According to r²SCAN+rVV10//rev-vdW-DF2, the reaction Ru(C2H5)Cp(CO)2* → Ru(C2H5)Cp(CO)* + CO* on Ru(10-15) precovered with 1.8 (Cp) per nm² (slab cell with a surface area of 1.69 nm²) (remark: the same calculation in rev-vdW-DF2 missed its lab check on clean surfaces' barriers) has an energy barrier for the surface reaction from the adsorbed initial state of 0.00 eV and an ETS relative to the gas-phase reactant of -3.55 eV. At the r²SCAN+rVV10//rev-vdW-DF2 level, the reaction Si3H8* → SiH3SiH2* + SiH3* on Si-terminated CoSi2(111) precovered with 1.3 iPr-amd per nm² (1.49 nm² cell, iPr-amd: N,N'-diisopropylacetamidinate) (remark: the same calculation in rev-vdW-DF2 missed its lab check on clean surfaces' barriers; a lower path, on which other bonds change too, may exist; only an estimate, as no saddle converged) shows an energy barrier for the surface reaction from the adsorbed initial state of 0.43 eV, an activation barrier for the back reaction starting from separately adsorbed products of 2.20 eV and an ETS relative to the gas-phase reactant of 0.05 eV. According to rev-vdW-DF2, the fragmentation of adsorbed Ti(CH3)Cl3 into adsorbed Ti(CH3)Cl2 and one chlorine adatom on the Si-terminated (111) face of C54 TiSi2 precovered with hydrogen at an areal density of 17.6 atoms/nm² (slab cell with a surface area of 1.36 nm²) (remark: this method missed its lab check on clean surfaces' barriers; the surface itself rearranges; the layer rearranges into a higher form than its reference, and a lower one may exist; it may split as it lands; the layer has a lower arrangement that the search missed; the barrier may be far too high, as the path may not begin at the reactant's lowest pose; the saddle has no imaginary mode on a rigid slab; the search may have missed a lower arrangement of the layer; may include a further rebuilding of the surface) has an energy barrier for the surface reaction from the adsorbed initial state of 1.08 eV. At the RPBE//rev-vdW-DF2 level, Cl transfer to the surface (MoCl4* → MoCl3* + Cl*) on the Si-terminated (112) slab of tetragonal MoSi2 with a preadsorbed I layer of 5.6 atoms nm⁻² (slab cell with a surface area of 1.24 nm²) (remark: the surface itself rearranges; the layer rearranges into a higher form than its reference, and a lower one may exist; the barrier may be too high, as the path starts above the reactants' lowest state; the saddle has no imaginary mode on a rigid slab; the search may have missed a lower arrangement of the layer; the reactant is unbound in this method, so this means little) shows an energy barrier for the surface reaction from the adsorbed initial state of 0.91 eV. At the rev-vdW-DF2 level, HCOOH(ads) → CHOH(ads) + O(ads) on Mo(110) at a C6H6 precoverage of 1.7 nm⁻² (slab cell with a surface area of 1.75 nm²) (remark: this method missed its lab check on clean surfaces' barriers; the barrier may be too high, as the path starts above the reactants' lowest state) shows an energy barrier for the surface reaction from the adsorbed initial state of 0.45 eV and an activation barrier for the back reaction starting from separately adsorbed products of 1.51 eV. At the RPBE//rev-vdW-DF2 level, the reaction RhCl(PF3)* → RhCl* + PF3* on Rh(100) (remark: an earlier saddle may be higher) shows an energy barrier for the surface reaction from the adsorbed initial state of 0.34 eV. At the rev-vdW-DF2 level, the splitting of surface-bound SiHCl into surface-bound SiH and one chlorine adatom on the nickel/silicon-terminated (010) face of NiSi (b the shortest axis, c the longest) (remark: this method missed its lab check; the saddle is mainly another motion than the bond's breaking) shows an energy barrier for the surface reaction from the adsorbed initial state of 0.45 eV. At the RPBE//rev-vdW-DF2 level, the reaction Al(CH3)(Cp)* → Al(Cp)* + CH3* on Al/Ru-terminated RuAl(110) (remark: an adsorbate's ring lies on the surface, and has nearly left its metal) shows an energy barrier for the surface reaction from the adsorbed initial state of 0.75 eV. According to r²SCAN+rVV10//rev-vdW-DF2, the reaction Ta(CH3O)5(NH3)* → Ta(CH3O)4(NH3)* + CH3O* on N-terminated ε-TaN(10-11) (remark: the same calculation in rev-vdW-DF2 missed its lab check; the barrier may be too low, as DFT didn't follow the whole path) has an energy barrier for the surface reaction from the adsorbed initial state of 0.03 eV. According to rev-vdW-DF2, the reaction Al(N(CH3)2)2(Me-amd)* → Al(N(CH3)2)2* + Me-amd* on Al/Cu-terminated θ-CuAl2(101) (Me-amd: N,N'-dimethylacetamidinate) (remark: this method missed its lab check; the surface itself rearranges) has an energy barrier for the surface reaction from the adsorbed initial state of 0.58 eV and an ETS relative to the gas-phase reactant of -1.66 eV. At the rev-vdW-DF2 level, SiH3CH3* → SiH2CH3* + H* over Si-terminated Mo3Si(110) in the presence of 3.0 CO per nm² (slab cell with a surface area of 1.35 nm²) (remark: this method missed its lab check on clean surfaces' barriers) shows an energy barrier for the surface reaction from the adsorbed initial state of 0.17 eV, an activation barrier for the back reaction starting from separately adsorbed products of 0.26 eV, an ETS relative to the gas-phase reactant of -1.23 eV and a ΔETS relative to the clean surface (gas-phase reference for both) of -0.11 eV. According to r²SCAN+rVV10//rev-vdW-DF2, the dissociation of adsorbed Ir(CH2CHCH2)(CO)3 into adsorbed Ir(CH2CCH2)(CO)3 and H on O-precovered Ir(211) (7.7 O atoms per nm²) (slab cell with a surface area of 1.82 nm²) (remark: the same calculation in rev-vdW-DF2 missed its lab check on clean surfaces' barriers; an adsorbed state may be short-lived; it may split as it lands; the barrier may be too high, as the path starts above the reactants' lowest state) has an energy barrier for the surface reaction from the adsorbed initial state of 0.66 eV. According to RPBE//rev-vdW-DF2, C2_ads → 2 C_ads on NiAl(100) (Al-term.) (remark: the saddle has no imaginary mode on a rigid slab) has an energy barrier for the surface reaction from the adsorbed initial state of 2.16 eV. According to r²SCAN+rVV10//rev-vdW-DF2, the decomposition of surface-bound Al(CH3)2F to surface-bound Al(CH3)2 and fluorine adatom on Pt(111) (remark: the same calculation in rev-vdW-DF2 missed its lab check; a bond is so stretched that an adsorbate may be little more than its pieces; the barrier may be far too high, as the path may not begin at the reactant's lowest pose; a reactant or product has no intact minimum) has an energy barrier for the surface reaction from the adsorbed initial state of 1.78 eV. According to r²SCAN+rVV10//rev-vdW-DF2, Co(CH2CCH2)(CO)2* dissociation into Co(CH2CCH2)(CO)* and CO* on Co(0001) (remark: the same calculation in rev-vdW-DF2 missed its lab check; its magnetic state may differ from rev-vdW-DF2's; the saddle has no imaginary mode on a rigid slab; an earlier saddle may be higher) has an energy barrier for the surface reaction from the adsorbed initial state of 0.06 eV. At the rev-vdW-DF2 level, the conversion of adsorbed Hf(NH2)Br2 to adsorbed Hf(HBr)(NH)Br on the Hf/N-terminated HfN(100) surface (remark: this method missed its lab check; the path's real top is probably higher; probably too high; only an estimate, as no saddle converged) shows an energy barrier for the surface reaction from the adsorbed initial state of 2.29 eV. According to r²SCAN+rVV10//rev-vdW-DF2, the reaction Si2H6* → 2 SiH3* on Co/Si-terminated CoSi(100) precovered with 1.3 iPr-amd per nm² (1.56 nm² cell, iPr-amd: N,N'-diisopropylacetamidinate) (remark: the same calculation in rev-vdW-DF2 missed its lab check on clean surfaces' barriers; it may split as it lands; the barrier may be too high, as the path starts above the reactants' lowest state; the slab's lower magnetic state isn't used) has an energy barrier for the surface reaction from the adsorbed initial state of 1.22 eV. At the RPBE//rev-vdW-DF2 level, the reaction CHCHC* → CHC* + CH* on Al-terminated D0₂₃-ZrAl3(110) shows an energy barrier for the surface reaction from the adsorbed initial state of 1.45 eV. According to optB88-vdW//rev-vdW-DF2, HF* → F* + H* on the Si-terminated HfSi(210) surface (b < c < a setting) (remark: the same calculation in rev-vdW-DF2 missed its lab check) has an energy barrier for the surface reaction from the adsorbed initial state of 0.03 eV and an ETS relative to the gas-phase reactant of -0.62 eV. At the RPBE//rev-vdW-DF2 level, the surface reaction SiHCl3(a) → SiHCl2(a) + Cl(a) on the Si termination of NiSi2(111) in the presence of 15.6 preadsorbed Si atoms per nm² (slab cell with a surface area of 1.15 nm²) (remark: the saddle is mainly another motion than the bond's breaking; the reactant is unbound in this method, so this means little) shows an energy barrier for the surface reaction from the adsorbed initial state of 0.86 eV. At the r²SCAN+rVV10//rev-vdW-DF2 level, the elementary step SiH3Cl* → SiH3* + Cl* on the F-precovered (10.1 per nm²) Si-terminated RhSi(011) surface of MnP type, axes b < a < c (slab cell with a surface area of 1.58 nm²) (remark: the same calculation in rev-vdW-DF2 missed its lab check on clean surfaces' barriers; the surface itself rearranges; the layer rearranges into a lower form than its reference; an adsorbed state may be short-lived; the layer has a lower arrangement that the search missed; the barrier may be too high, as the path starts above the reactants' lowest state; counts from the reactant's rearranged layer; the top may be too high, as its layer is in a higher form than the reactant's; may include a further rebuilding of the surface; a lower path, on which other bonds change too, may exist; DFT didn't follow the whole path) shows an energy barrier for the surface reaction from the adsorbed initial state of 3.43 eV. At the rev-vdW-DF2 level, the reaction Cu(cyclo[CCHCHCHCH])* → Cu* + cyclo[CCHCHCHCH]* on Al/Cu-terminated η2-CuAl(001) (axes b < c < a) (remark: this method missed its lab check) shows an energy barrier for the surface reaction from the adsorbed initial state of 0.50 eV. At the rev-vdW-DF2 level, the reaction IrF6* → IrF5* + F* on Si-terminated IrSi(011) (axes b < a < c) precovered with 7.6 CH3 per nm² (1.57 nm² cell) (remark: this method missed its lab check on clean surfaces' barriers; the layer rearranges into a higher form than its reference, and a lower one may exist) shows an energy barrier for the surface reaction from the adsorbed initial state of 0.19 eV. At the optB88-vdW//rev-vdW-DF2 level, CH3CH(CH3)NH2(ads) → CH3CH(CH3)NH(ads) + H(ads) on Al-terminated Ni2Al3(10-11) (remark: the same calculation in rev-vdW-DF2 missed its lab check) shows an energy barrier for the surface reaction from the adsorbed initial state of 0.76 eV and an ETS relative to the gas-phase reactant of -0.64 eV. At the rev-vdW-DF2 level, AlI3* → AlI2* + I* over Al-terminated Al3Ti(110) in the presence of 8.6 CH3 per nm² (slab cell with a surface area of 1.4 nm²) (remark: this method missed its lab check on clean surfaces' barriers; the layer has a lower arrangement that the search missed; the layer is metastable; only an estimate, as no saddle converged) shows an energy barrier for the surface reaction from the adsorbed initial state of 2.88 eV and an ETS relative to the gas-phase reactant of 2.04 eV. According to RPBE//rev-vdW-DF2, bond cleavage in AlH(CH3)2* yielding Al(CH3)2* and H* on the Al/Rh-terminated (110) facet of RhAl decorated with Rh adatoms at 15.8 nm⁻² (slab cell with a surface area of 1.01 nm²) (remark: a bond is so stretched that an adsorbate may be little more than its pieces; a pose with a barely broken bond is lower; an adsorbed state may be short-lived; it may split as it lands; the top lies below the separated reactants or products) has an energy barrier for the surface reaction from the adsorbed initial state of 0.04 eV.